α-cristobalite SiO2(101) surface with 4.9 single silanol groups per nm², band of the O-H stretch of hydrogen-bonded OH bonded to Si (the 2nd highest in wavenumber of 4 such; one mode per cell) at the reacting site before the step Si-O-H* + HfCl4 → Si-O-HfCl3* + HCl (earlier: SiCl4 binds at O-H and loses Cl as HCl, then H2O replaces the grafted group's Cl with OH, releasing HCl (three times)), 1.6 nm² cell; r²SCAN+rVV10 (remark: such values missed their lab check in r2SCAN+rVV10); harmonic frequency ω 3562 cm⁻¹; vibrational wavenumber in the harmonic approximation with hydrogen exchanged for deuterium 2596 cm⁻¹
HfO2(001) (monoclinic, hydroxylated, 7.6 bridging OH/nm²), band of the Hf-O stretch of O bonded to two Hf (mixed with the antisymmetric Hf-O stretch of O bonded to three Hf; skeletal bend at Hf bonded to Cl and four O; one mode per cell) at the reacting site after the step O-H* + (O)2HfCl2* → (O)3HfCl* + HCl (earlier: HfCl4 binds at O-H and loses Cl as HCl, then the grafted group loses Cl as HCl to another O-H; one surface proton had also moved), 1.1 nm² cell; r²SCAN+rVV10 (remark: such values missed their lab check in r2SCAN+rVV10; the product may have lower forms; less sure, as it couples to atoms that were held); harmonic frequency ω 553 cm⁻¹